formula	space group	system	functional	remark	work function [eV]
Hf2TiCrN4 (100)	#119	t_film = 10.9 Å	DFT (r2SCAN)	doubtful	2.7
Y2CuGa	P4/mmm	(110) surface, 7.3 Å film	DFT (r2SCAN)	-	3.5
ZrTiSi	-	(001)-oriented film, thickness ≈ 7 Å, indices referred to the ordered cell, Hf substituted for the outermost Zr	DFT (r2SCAN)	-	3.3
CaNiGa4 (001)	#51	t_film = 20.5 Å	DFT (r2SCAN)	-	3.2
GdCuIn (10-10)	#189	t_film = 6.4 Å	DFT (PBEsol)	-	3.1
CeSbTe	-	(001) film, about 9 Å thick, with Se for the outermost Te	DFT (PBEsol)	-	4.3
La3GaSi (010)	#11	t_film = 4.9 Å	MS1	-	2.7
ScTi3 (001)	#63	t_film = 9.3 Å	TM	-	4.1
PtNiZn3 (001)	#15	t_film = 4.3 Å	HSE12s+SOC	-	4.5
LaSn	-	(001)-oriented film, t ≈ 13 Å, outermost La atoms replaced with Eu	hybrid DFT (HSE06)	-	3.4
Sr2Cu (101)	#140	t_film = 12.9 Å	HSEsol	-	2.5
InSn (001)	#59	t_film = 13.4 Å	rev-vdW-DF2	doubtful	4.2